{"compound": "Ti3TaRu2", "space_group": "P4/mmm, No. 123", "system": "(110)-oriented surface, 4.3 Å film", "method": "r²SCAN", "work function φ [eV]": 4.19}
{"compound": "HfSn4SSe9", "system": "Al substituting for Sn (AlSn) (site 2 of 4) in a sheet, 12.5% Al", "method": "GGA-PBEsol", "remark": "doubtful", "work function φ [eV]": 5.93}
{"compound": "TiV5", "space_group": "Cmmm, No. 65", "system": "(100)-oriented surface, 6.5 Å film", "method": "LDA", "work function φ [eV]": 4.98}
{"compound": "HfPtAl", "space_group": "P-62m, No. 189", "system": "(10-10)-oriented surface, 18.4 Å film", "method": "GGA-PBEsol", "work function φ [eV]": 4.12}